Computed values

## TiIrZn2 (space group F-43m)
PBEsol results
near-Fermi-level density of states (DOS, window half-width ≈ 0.4 eV): 0.654 states/eV per atom

## Y2Co12P7 (space group P-6, #174), point defect As_P (site 1 of 3), site fraction 1/14
r2SCAN+rVV10 results
remark: doubtful: it includes the strain energy of another functional's geometry
substitution energy: 1.1 eV

## (10-10)-oriented RhAl6Ge2 surface (space group P-62m, #189), 11.6-Å-thick slab
MS-B86bl results
near-Fermi-level density of states (DOS, window half-width ≈ 0.2 eV): 0.320 states/eV per atom

## Sc3HfAl8 (space group P3m1, #156), point defect V_Sc^{×} (next to 12 Al, 1 Hf and 3 Sc), 36-atom supercell, referenced to the pure elements
LDA results
remark: doubtful: it includes the strain energy of another functional's geometry
defect formation energy: 2.9 eV

## (001)-oriented AgCuF3 surface (space group Pnma, #62), 8.3-Å-thick slab
SevenNet-0 (machine-learned potential) results
surface energy γ: 0.2 J m⁻²

## AgNCO (space group P2_1/m, #11), point defect S_O, site fraction 1/8
DD-RSH-CAM results
calculated largest energy gap near the Fermi level: 3.945 eV
calculated electronic gap between occupied and empty levels: 3.945 eV

## (001)-oriented α-Gd2S3 surface, 22.6-Å-thick slab
HSE06 results
maximum site-projected spin moment: 7.020 Bohr magnetons

## (100)-oriented La2Rh2In3 surface (space group C2/m, #12), 9.4-Å-thick slab
HSE06 results
calculated energy band gap: 0.0 eV

## layered antiperovskite Li7O2Br3 (space group I4/mmm, #139), point defect V_O^{×}, 24-atom supercell, referenced to the pure elements
BEEF-vdW results
remark: doubtful: it includes the strain energy of another functional's geometry
defect formation energy: 6.8 eV

## CaPb4S5 (space group I4/m, #87), point defect Al_Pb, site fraction 1/12
vdW-DF2 results
substitution energy: 0.4 eV

## AgAl3 (space group P4/nmm), (100) surface, 7.2 Å film
PBEsol results
remark: doubtful
near-Fermi-level density of states (DOS, window half-width ≈ 0.2 eV): 0.458 states/eV per atom

## (100)-oriented Rb2MnHgCl6 surface (space group Fm-3m, #225), 14.4-Å-thick slab
HISS results
remark: not the ground state; doubtful: it includes the strain energy of another functional's geometry
surface energy γ: 0.2 J m⁻²

## ordered Hf0.5Ti0.5C (space group P4/nmm, #129), point defect C_i^{×}, cell size N_atoms = 32
r²SCAN results
maximum change in position of a host atom: 0.438 Å

## B6C (space group R-3m, #166), point defect As_C, site fraction 1/8
PBEsol results
near-Fermi-level density of states (DOS, window half-width ≈ 0.4 eV): 0.165 states/eV per atom

## CaPtGa2 (space group Cmcm)
BEEF-vdW results
near-Fermi-level density of states (DOS, window half-width ≈ 0.2 eV): 0.429 states/eV per atom

## TiTa5 (space group P2_1/m, #11), point defect W_Ti, site fraction 1/4
HSE06 results
near-Fermi-level density of states (DOS, window half-width ≈ 0.4 eV): 1.056 states/eV per atom

## HfZr2S6 (space group R-3, #148), sheet, 1-layer
vdW-DF3-opt2 results
conduction band minimum below the vacuum level: 5.4 eV

## Mg2SiO4 (space group P-3m1, #164), point defect As_Si, site fraction 1/6
AM05 results
remark: doubtful: it includes the strain energy of another functional's geometry
substitution energy: 6.3 eV

## (100)-oriented Zr4TiIn3 surface (space group I4/mmm, #139), 6.5-Å-thick slab
HSE06 results
vacuum work function: 3.8 eV

## CdHg6SeTe4S2 (space group Cm)
r²SCAN results
compression modulus: 45 GPa

## YSc3Cu4 (space group P4/mmm, #123), point defect Ti_Sc (site 1 of 3), site fraction 1/12
PET-OMat-S (machine-learned potential) results
substitution energy: 0.7 eV

## (11-20)-oriented RhCoNiAl3 surface (space group P3m1, #156), 8.2-Å-thick slab
optB88-vdW results
net spin moment: 0.0 μB per atom

## Mg9In4 (space group I4/m, #87), point defect Ca_Mg (site 3 of 3), site fraction 1/27
r2SCAN+SOC results
near-Fermi-level density of states (DOS, window half-width ≈ 0.4 eV): 0.372 states/eV per atom

## AlB4N5 (space group I-4, #82), point defect Al_B^{×}, cell size N_atoms = 30
GW (G₀W₀@r2SCAN) results
calculated largest energy gap near the Fermi level: 5.350 eV
calculated electronic gap between occupied and empty levels: 5.350 eV

## (010)-oriented MgPt2Si2 surface (space group C2/m, #12), 10.3-Å-thick slab
HISS results
calculated energy band gap: 0.0 eV

## Mg2ScPd (space group Cmcm, #63), point defect Ta_Sc, site fraction 1/6
MS-PBEl results
substitution energy: 2.3 eV

## Mg2NbIn (space group P4/mmm, #123), point defect Mg_In^{×}, cell size N_atoms = 32
HISS results
near-Fermi-level density of states (DOS, window half-width ≈ 0.4 eV): 0.300 states/eV per atom

## (101)-oriented Nb5Cu surface (space group P4/mmm, #123), 12.4-Å-thick slab
PBEsol results
vacuum work function: 3.6 eV

## KTl (space group Cmce, #64), point defect V_K^{×} (next to 6 K and 4 Tl), cell size N_atoms = 24
WC results
calculated electronic gap between occupied and empty levels: 0.000 eV

## ordered CaNi2P0.5As1.5 (space group P-4m2, #115)
LDA results
near-Fermi-level density of states (DOS, window half-width ≈ 0.4 eV): 0.600 states/eV per atom

## NbMoO4 (space group I-4m2, #119), point defect V_Mo^{×}, 30-atom supercell, referenced to the pure elements
WC results
remark: doubtful: it includes the strain energy of another functional's geometry
defect formation energy: 2.0 eV

## (010)-oriented Cd2HgTe3 surface (space group Cc, #9), 13.8-Å-thick slab
PBEsol results
surface energy γ: 0.2 J m⁻²